Calculated properties

1. glassy ZrSiO₄, reaction Si-O + H2 → Si-H + H-O of one molecule with one Si-O bond, at the bond with the lowest TS energy found: r²SCAN on r²SCAN+rVV10 geometries (remark: barely checked against measurements; a learned potential made the glass; probably about 0.2 eV too low, to judge by coupled cluster on molecules; the search is unsure in glasses with a metal; the attacked bond doesn't fully break) ΔE‡ relative to the molecule's lowest minimum beside the bond 1.37 eV
2. Mo diffusion along the bcc W Σ3[11̄0](112) STGB: r²SCAN (remark: this method missed its lab check) migration energy of the Mo–vacancy pair on W sites along [11̄0] 1.76 eV, migration energy of the Mo–vacancy pair on W sites along [111̄] 1.58 eV
3. a-GaZnO (Ga:Zn = 5:1), O atom (bonded to 3 Ga at 1.84 to 2.03 Å) (the higher in coupling of 2 such), non-defective cell, melt-quench realization 4: LAK on r²SCAN geometries (remark: such values missed their lab check; a learned potential made the glass) C_Q (e²qQ/h) of ¹⁷O 5.07 MHz
4. Si(CH₃)(OH)₂-NHSiH₃ + HF₂⁻ + NH₄⁺ reaction (aqueous, Si-N cleavage, SiCN cluster model), with 3 extra water molecules treated explicitly, 1 mol L⁻¹ preassembled etchant, via an associative pathway: ωB97M-V/SMD//B3LYP-D4 (remark: this method missed its lab check; the change with temperature is unreliable; ωB97M-V's Si-N barriers are far below those from measured etch rates) overall free-energy barrier ΔG‡ (80 °C, largest climb from the reactants or any earlier minimum) 73.2 kJ/mol, base-10 logarithm of the per-bond Eyring rate in s⁻¹ at 80 °C and a pre-associated etchant concentration of 1 mol L⁻¹ 2.0
5. H₃PO₄-mediated Si–O bond scission in the SiO₂ model cluster Si(OH)₂F-OSiH₃ in water, associative attack at 1 molar etchant, with 2 more water molecules included explicitly: LC-ωPBE-D3(BJ)/SMD//B3LYP-D4 (remark: this method missed its lab check) G_rel of the reactant complex (RC) at 25 °C, with the infinitely separated reactants set to zero 9.6 kJ/mol, Gibbs free energy change at 25 °C from the separated reactants to transition state 1 (Si-O bond-forming step) 32.7 kJ/mol, ΔG for forming the first intermediate, an adduct, from the separate reactants at 25 °C 14.5 kJ/mol, G(TS2) − G(separated reactants) for H transfer at 25 °C 50.1 kJ/mol, G(INT2, adduct) − G(separated reactants) at 25 °C 50.8 kJ/mol, G(product complex) − G(separated reactants) at 25 °C 28.1 kJ/mol
6. SiH₃CH₃* dissociation to CH₃* and SiH₃* on the Si-terminated NbSi₂(101̄2) surface at a precoverage of 5.2 I nm⁻², 1.53 nm² surface supercell: RPBE//rev-vdW-DF2 (remark: the surface itself rearranges; an adsorbed state may be short-lived; the layer rearranges into a higher form than its reference, and a lower one may exist; a lower path, on which other bonds change too, may exist; the reactant is unbound in this method, so this means little) transition-state energy relative to the adsorbed reactant 2.28 eV
7. amorphous SiO2 with 4.1 OH per nm², reaction O-H* + SiH3(NiPr2) → O-SiH2(NiPr2)* + H2 (first ligand exchange), 1.45 nm² cell: transition-state theory on HSE06-D3(BJ)//r²SCAN+rVV10 with a ωB97M-V cluster correction (remark: r2SCAN+rVV10 missed its lab check on barriers; one patch of a glass that a learned potential made) lg(k/s⁻¹) for passage over the barrier from the adsorbed state at 100 °C -9.8, lg(k/s⁻¹) for passage over the barrier from the adsorbed state at 200 °C -5.1, lg(k/s⁻¹) for passage over the barrier from the adsorbed state at 300 °C -2.0, lg(k/s⁻¹) for passage over the barrier from the adsorbed state at 400 °C 0.1
8. interstitial H near the interface of pseudomorphic Si on Si0.75Ge0.25(001), bonded to 2 Si (charge +1) or 1 Si (charge -1), 4.1 Å into Si from interface 1: TASK (remark: one site in one model; a metastable level in HSE06; the same calculation in HSE06 missed its lab check) Et − Ev (+1/0), Si₀.₇₅Ge₀.₂₅ 0.52 eV, Et − Ev (0/-1), Si₀.₇₅Ge₀.₂₅ 0.42 eV
9. ethyl mercaptan adsorbed on a bare NiO(100) surface, intact molecule, surface coverage 0.73 nm^-2: r²SCAN+rVV10 (remark: no Hubbard U) total Bader charge summed over the adsorbate atoms, net of nuclear charge 0.10 e, adsorption-induced vacuum level shift -0.48 eV, adsorbate magnetic moment, Hirshfeld spin analysis, magnitude 0.08 μB
10. hydroxylated (1̄11) surface of monoclinic HfO₂ with 2.3 terminal and 2.3 bridging OH groups per nm², C atom (in C11H19O2; bonded to H and 2 C) of reacted 2,2,6,6-tetramethyl-3,5-heptanedione (enol) (split into C11H19O2 (on Hf) and H (on O)), at a coverage of 0.57/nm²: r²SCAN ΔSCF on r²SCAN+rVV10 geometries (remark: its lab check passed, but had no case like this; other products may be lower) C 1s binding energy (referenced to the vacuum level of the adsorbate-free surface, calibrated to one measured line) 289.29 eV
11. argutite (GeO₂), Ru atom occupying a Ge lattice site, charge 0, spin 1, about D2h symmetry, nucleus: Ru with 6 O at 1.95 Å, part of the defect and with the most spin: HSE (remark: transition-metal guests' couplings missed their lab check; the orbital term is left out, and may be large) one third of the trace of the ¹⁰¹Ru hyperfine tensor 79.1 MHz, ¹⁰¹Ru anisotropic hyperfine constant b (A∥ = a + 2b) -18.9 MHz
12. amorphous InGaZnO₄ slab bearing 6.9 OH per square nanometer of surface, band of the bend of OH bonded to Ga and In (the higher in wavenumber of 2 such; one mode per cell) at the reacting site after the step O-MoO2Cl* + H2O → O-MoO2(OH)* + HCl (earlier: MoO2Cl2 binds at O-H and loses Cl as HCl), 1.2 nm² supercell: GGA-PBEsol (remark: not checked against measurements; one small patch, and a learned potential made the glass; the product may have lower forms) absolute IR intensity A per cell (E-field perpendicular to the surface) 1.9 km/mol